Within r²SCAN+rVV10, La₃GaP₄ (Cmc2₁) is found to have a net moment of 0.00 μB/atom.